{"formula": "regular Si-Si bond with added H and OH near the interface of nitrided SiO2 on Si(001)", "case": "located in Si, interface 1 at a distance of 1.2 Å", "xc": "HISS", "remark": "one site in one model; shallow levels aren't counted; a lower structure may be missing", "charge state stable for all Fermi levels in the Si band gap [e]": 0.00}
{"formula": "Si dangling bond (backed by two N and one O) with added H near the interface of Si4O5N2 on Si(001)", "case": "a-Si4O5N2 side of interface 1, d = 4.1 Å", "xc": "r2SCAN meta-GGA", "remark": "one site in one model; shallow levels aren't counted; a lower structure may be missing", "charge state stable for all Fermi levels in the Si band gap [e]": 0.00}
{"formula": "Si2N2O on (001)-oriented Si", "case": "Si dangling bond (backed by three Si, a centre of the Pb family) with added H near the interface, located in Si, interface 1 at a distance of 0.9 Å", "xc": "HISS", "remark": "one site in one model; shallow levels aren't counted; a lower structure may be missing", "charge state stable for all Fermi levels in the Si band gap [e]": 0.00}